Simulation summary

formula & space group & method & remark & E_mix (ref. Pd2CuSn4 and Au2CuSn4, both R-3m) [meV atom⁻¹] \\
\hline
monoclinic PdAuCuSn4 & #10 & r2SCAN+D3(BJ)-ATM & doubtful: it includes the strain energy of another functional's geometry & -2.272 \\